First-principles data

- SnCdO2 (Pm): MACE-MPA-0 (machine-learned potential) formation energy -1.2 eV/atom